Simulation summary

Calculations on a neutral vacancy on the O sublattice (VO) (next to 2 Ru) in Ba3Ru2BiO9 [No. 164] (30 atoms/cell) with HSE06 yield a density of states within about 0.4 eV of the Fermi energy of 0.345 states/eV per atom. Calculations on La at the Ba position (LaBa) (16-fold site) in Ba5Al6 [No. 187] (1/15 substitution) with r2SCAN yield a lattice constant a of 6.049 Å, a c of 11.21 Å, a mean distance between the dopant and its 16 nearest neighbours of 3.924 Å and a relative change in volume per atom of -1.323 %. Calculations on Sn substituting for Ga (site 1 of 2) in AgAuGa2Se4 [I-4] (1 in 10) with SG4 yield an energy of substitution of 1.14 eV. Calculations on Se at the O position (Se_{O}) (site 3 of 4) in Ba2VO4 [No. 14] (1/16 substitution) with r2SCAN yield a total spin magnetic moment of the cell of 4 Bohr magnetons and a max. atomic spin moment ms of 0.726 Bohr magnetons. With PBEsol, we obtain for IrCuZn6 [No. 25] a density of states within about 0.4 eV of the Fermi energy of 0.295 states/eV per atom. With BEEF-vdW, we obtain for the (100) Al5P2As3 surface [No. 5] (d_slab = 13.3 Å) (remark: doubtful: it includes the strain energy of another functional's geometry) a surface energy of 1.56 J/m2. With r2SCAN, we obtain for NiPtAl [No. 62] an average bond length from Pt to its 12 closest atoms of 2.672 Å. With PBEsol, we obtain for the (010) Ca5As4P4 surface [No. 12] (d_slab = 6.0 Å) an ionization potential of 3.38 eV. With r2SCAN, we obtain for Fe3Co5 [No. 166] a lattice constant a of 3.997 Å and a c of 19.58 Å. Calculations on the (010) Co2V2O7 surface [No. 12] (d_slab = 4.2 Å) with r2SCAN+rVV10 yield a max. atomic spin moment ms of 2.489 Bohr magnetons. Calculations on a (100) slab of MgHfZn (approximately 8 Å thick, with Ca on the outermost Mg sites) with HSE12s yield a work function of 3.28 eV. With r2SCAN+rVV10, we obtain for the (100) CdSnZn2Te4 surface [No. 82] (d_slab = 9.8 Å) an ionization potential of 5.28 eV. Calculations on a neutral Be-on-Si antisite (BeSi) in orthorhombic BeSiN2 [No. 33] (32 atoms/cell) with PBEsol (remark: doubtful: the moment doesn't fit the electron count, so bands are partly filled on this k-mesh) yield a total spin magnetic moment of the cell of 0.531 Bohr magnetons and a max. atomic spin moment ms of 0.122 Bohr magnetons. Calculations on the (001) La2Au surface [No. 62] (d_slab = 4.7 Å) with r2SCAN yield a work function of 2.52 eV. Calculations on the (100) surface of YAu4 [C2/m] (10.0 Å film) with HSE06 yield a work function of 4.47 eV. Calculations on a neutral vacancy on the Te sublattice (VTe) (site 1 of 3) in Mo2Re2S5Te3 [No. 6] (relative to the pure elements, supercell of 48 atoms) with optB88-vdW (remark: doubtful: it includes the strain energy of another functional's geometry) yield a formation energy E_f of 0.86 eV. With r2SCAN, we obtain for a neutral vacancy on the Sr sublattice (VSr) (site 2 of 3) in Ba2Sr8Mg [No. 123] (33 atoms/cell) a density of states within about 0.4 eV of the Fermi energy of 1.437 states/eV per atom. With r2SCAN, we obtain for AgFe2GaTe4 [No. 121] a lattice constant a of 6.173 Å and a c of 12.29 Å. Calculations on BaSrCa2Sb2O [No. 107] with PBEsol yield an E_f of -1.70 eV per atom. With PET-OMat-S (machine-learned potential), we obtain for Nb3ZnMgIn [No. 139] an atomic volume of 18.2 Å^3/atom. Calculations on the (110) Ag3Cu surface [No. 123] (d_slab = 8.0 Å) with EAM (force field) yield a surface energy of 0.98 J/m2. With r2SCAN, we obtain for the (001) surface of Ni6AuZn5 [P2/m] (12.5 Å film) (remark: doubtful: the cells may differ in a second way, such as a distortion that only some of them made, so their differences needn't come from the stated change) a work function of 4.73 eV. Calculations on a neutral vacancy on the Ge sublattice (VGe) (site 1 of 2) in Ge3SiC4 [No. 187] (32 atoms/cell) with HSE06+D3(BJ) (remark: doubtful: the moment doesn't fit the electron count, so bands are partly filled on this k-mesh) yield a computed largest gap near EF of 0.484 eV, a computed electronic gap between occupied and empty levels of 0.000 eV, a total spin magnetic moment of the cell of 1.5 Bohr magnetons and a max. atomic spin moment ms of 0.269 Bohr magnetons. Calculations on P at the O position (PO) (site 5 of 8) in BaHf2O5 [No. 12] (1/30 substitution) with HSE06 (remark: doubtful: it includes the strain energy of another functional's geometry) yield an energy of substitution of 6.51 eV.